Calculated properties

| Formula | Symmetry | Case | Method | Surface formation energy of the most stable termination of the (100) facet at the upper limit of the titanium chemical potential [J/m²] | Work function of the energetically preferred (100) termination in the titanium-rich limit [eV] |
|---|---|---|---|---|---|
| Ti$_5$Si$_3$C | No. 193 | face: (1 0 0), rich: Ti | r²SCAN | 2.07 | 4.57 |